IrMo3Te5 (space group P-1, No. 2), ISPIN = 1 by r2SCAN+rVV10 → enthalpy of formation -0.27 eV atom⁻¹